Simulation summary

CuAgZnGeS4 (I-4) by LDA -> mixing enthalpy with respect to I-42m Cu2ZnGeS4 and I-42m Ag2ZnGeS4 6.638 meV per atom